DFT results

When monoclinic C4H10Co2Cs2O12P4 (P2_1/c) is calculated with r2SCAN+rVV10, the Co quadrupolar coupling constant CQ (absolute value) is 10.3 MHz and the position of the highest-frequency peak in the cobalt NQR spectrum is 2.19 MHz.
We ran r2SCAN+U on cubic Fr2AgPuBr6 (Fm-3m) and found that its Ag–Br nearest-neighbor distance is 2.85 Å, its Pu–Br nearest-neighbor distance is 2.87 Å and its Fr–Br nearest-neighbor distance is 4.05 Å.
We ran r2SCAN+rVV10 on cubic SrPd4Sb12 (Im-3) and found that its shear modulus μ is 23.3 GPa, its Young's modulus E is 63.7 GPa, its Poisson's ratio is 0.37, its ρ is 7.56 g/cm³, its bulk modulus is 79.8 GPa and its A^U is 0.81.
We ran DFT-r2SCAN on monoclinic V2WMo2 (C2/m) and found that its elastic tensor component C44 is 86.3 GPa, its elastic tensor component C55 is 92.3 GPa, its elastic tensor component C66 is 131 GPa, its elastic tensor component C15 is -20.4 GPa, its elastic tensor component C25 is -15.7 GPa and its elastic tensor component C35 is 31.0 GPa.
We ran DFT-r2SCAN on Mg3Pd12Zn (P4/mmm) and found that its bare intraband plasma frequency ħω_p is 5.25 eV, its smallest principal Drude plasma energy ħω_p is 5.16 eV, its localized surface plasmon resonance quality factor −ε1/ε2 at 633 nm is 0.33, its solar absorptance of an opaque sample is 31 %, its visible light transmittance of a 10 nm film is 25 % and its energy width ΔE of the hyperbolic window is 0.00 eV.
When Sn4SeS3 (Pm) is calculated with r2SCAN+rVV10, the Vzz(Se) is -6.76 ×10²¹ V/m² and the EFG asymmetry (Se) is 0.48.
We ran DFT-r2SCAN on trigonal LiCoSe2 (P-3m1) and found that its Vzz(Li) is -0.033 ×10²¹ V/m², its EFG asymmetry (Li) is 0.00, its Li quadrupolar coupling constant CQ (absolute value) is 0.032 MHz, its position of the highest-frequency peak in the lithium NQR spectrum is 0.016 MHz, its Vzz(Co) is 1.80 ×10²¹ V/m² and its EFG asymmetry (Co) is 0.00.
When rhombohedral MgIn2TiO6 (R3) is calculated with DFT-r2SCAN, the elastic tensor component C11 is 305 GPa, the elastic tensor component C12 is 142 GPa, the elastic tensor component C13 is 94.7 GPa, the elastic tensor component C33 is 230 GPa, the elastic tensor component C44 is 70.3 GPa and the elastic tensor component C14 is 14.6 GPa.
When cubic Ca2Ni21B6 (Fm-3m) is calculated with DFT-r2SCAN, the mean atoms-in-molecules (AIM) basin volume for Ca is 10.6 Å³, the mean atoms-in-molecules (AIM) basin volume for Ni is 10.9 Å³ and the mean atoms-in-molecules (AIM) basin volume for B is 7.3 Å³.
We ran DFT-r2SCAN on tetragonal Sc2CuSb4 (P-4m2) and found that its average partial charge on scandium by Bader partitioning is 1.55 e, its average partial charge on copper by Bader partitioning is -0.41 e and its average partial charge on antimony by Bader partitioning is -0.67 e.
We ran r2SCAN+U+rVV10 on K3PbMn2Cl9 (P-3m1) and found that its magnitude of the spin contribution to the manganese magnetic moment in the presence of SOC is 4.42 μB.
When monoclinic Sc4GeTe2S (P2/m) is calculated with DFT-r2SCAN, the ratio of absorption cross-section to particle volume for a small sphere suspended in water at wavelengths of 400 to 700 nm is 16 μm²/μm³ and the ratio of absorption cross-section to particle volume for a small sphere suspended in water at wavelengths of 700 to 1350 nm is 8.4 μm²/μm³.
When hexagonal Ta2Fe3Ga (P6_3/mmc) is calculated with DFT-r2SCAN, the elastic tensor component C11 is 373 GPa, the elastic tensor component C12 is 105 GPa, the elastic tensor component C13 is 95.6 GPa, the elastic tensor component C33 is 354 GPa and the elastic tensor component C44 is 73.9 GPa.
When orthorhombic Ba2CuAu3 (Fmmm) is calculated with DFT-r2SCAN, the ratio of absorption cross-section to particle volume for a small sphere suspended in water at wavelengths of 400 to 700 nm is 23 μm²/μm³ and the ratio of absorption cross-section to particle volume for a small sphere suspended in water at wavelengths of 700 to 1350 nm is 10 μm²/μm³.
We ran DFT-r2SCAN on tetragonal CoRh4Ir5 (P4/mmm) and found that its magnetization M is 0.00 μB/atom.
We ran DFT-r2SCAN on Sc4Co3Ir (Pmmm) and found that its magnitude of the spin contribution to the cobalt magnetic moment in the presence of SOC is 1.24 μB.
We ran DFT-r2SCAN on cubic CuGaSn (F-43m) and found that its cell volume per atom is 18.9 Å^3/atom.
When rhombohedral LaZnGeBr (R-3m) is calculated with r2SCAN+rVV10, the effective mass of conduction electrons within the a–b plane is 0.56 m_0 and the electron effective mass me* along the c direction is 0.72 m_0.
We ran r2SCAN+U shifted to the HSE06 gap on Na3Fe(CO3)(PO4) (P21/m) and found that its refractive index nb at 589 nm is 1.58, its principal refractive index at 589 nm (8° from a) is 1.64 and its refractive index (589 nm, nearly ⊥ ab plane) is 1.65.
We ran DFT-r2SCAN on Hf2Ta3Ru (P63/mmc) and found that its elastic tensor component C11 is 295 GPa, its elastic tensor component C12 is 120 GPa, its elastic tensor component C13 is 133 GPa, its elastic tensor component C33 is 329 GPa and its elastic tensor component C44 is 81.6 GPa.
When hexagonal Y3ZnIn3Ge2 (P-62m) is calculated with DFT-r2SCAN, the average partial charge on yttrium by Bader partitioning is 1.56 e, the average partial charge on zinc by Bader partitioning is -0.53 e, the average partial charge on indium by Bader partitioning is -0.36 e and the average partial charge on germanium by Bader partitioning is -1.53 e.
We ran DFT-r2SCAN on Ta3In (P4/mmm) and found that its bare intraband plasma frequency ħω_p is 3.93 eV, its smallest principal Drude plasma energy ħω_p is 3.12 eV, its energy of the lowest-lying plasmon is 19.98 eV, its solar absorptance of an opaque sample is 44 %, its visible light transmittance of a 10 nm film is 22 % and its energy width ΔE of the hyperbolic window is 0.00 eV.
We ran r2SCAN+rVV10 shifted to the HSE06 gap on monoclinic C4O8N8Cl4 (P2_1/c) and found that its static refractive index n(0) is 1.88, its electronic part of the relative permittivity (εel) is 3.52, its 589 nm refractive index is 1.97, its Δn(λ → ∞) is 0.143, its refractive-index anisotropy at 589 nm is 0.188 and its threshold energy for direct absorption of 1 per micrometer is 2.64 eV.
We ran r2SCAN+rVV10 on triclinic C10H10N2O3 (P-1) and found that its energy offset between the first and second valence bands is 0.27 eV.
When LaSc2Ni9 (R-3m) is calculated with DFT-r2SCAN, the lanthanum 5d density of states at the Fermi energy per eV per lanthanum atom is 0.47, the lanthanum 4f density of states at the Fermi energy per eV per lanthanum atom is 0.063, the scandium 3d density of states at the Fermi energy per eV per scandium atom is 0.47 and the nickel 3d density of states at the Fermi energy per eV per nickel atom is 0.76.
We ran r2SCAN shifted to the HSE06 gap on tetragonal TlBiPa2O8 (I-4) and found that its real part of the refractive index at 589 nm with the electric field perpendicular to c is 2.50 and its refractive index n in the crystallographic c direction at λ = 589 nm is 2.45.
We ran DFT-r2SCAN on monoclinic Y4PdPS2 (P2/m) and found that its reflectance dip wavelength is 670 nm and its reflectivity at the dip wavelength is 25 %.
We ran DFT-r2SCAN on rutile magnesium fluoride (P4_2/mnm) and found that its me* is 0.54 m_0.
When monoclinic KInS2 (C2/c) is calculated with r2SCAN+rVV10, the ΔEf is -1.16 eV per atom.
When monoclinic Fe3RhSb8 (P2/m) is calculated with DFT-r2SCAN, the cell volume per atom is 21.4 Å^3/atom.
We ran r2SCAN+SOC on orthorhombic LaTeI (Pmmn) and found that its VB spin splitting is 0.00 meV, its spin-splitting parameter α of the valence band is 0.00 eV Å, its conduction-band spin splitting is 0.00 meV and its conduction-band spin-splitting coefficient α is 0.00 eV Å.
When cubic Fr2NaCmI6 (Fm-3m) is calculated with DFT-HSE06, the calculated E_gap is 4.16 eV.